{"compound": "monoclinic ZrO2(010) between TiN(001) electrodes with 5.5 more O per nm²", "system": "Zr atom (bonded to 8 O at 2.10 to 2.53 Å; 3.2 Å from the defect's centre; 3.0 Å into the monoclinic ZrO2(010) from the electrode's outer plane) at H on O's site (2.0 Å into the monoclinic ZrO2(010) from the electrode's outer plane) in a stack", "method": "PBEsol ΔSCF on r2SCAN geometries", "remark": "atoms' shifts narrowly missed their lab check; one small model of the interface; includes a wider rearrangement of the stack; atoms move off their sites; without the defect, a final state screened by an electron from the metal, up to 1 eV under the poorly screened one; a final state screened by an electron from the metal, up to 1 eV under the poorly screened one", "Zr 3d core-level shift relative to the same atom in the defect-free structure [eV]": 0.18, "ΔE_B^initial(Zr 3d) vs. the same atom without the defect [eV]": 0.26, "ΔE_B^final(Zr 3d), screening term only, vs. the same atom without the defect [eV]": -0.08}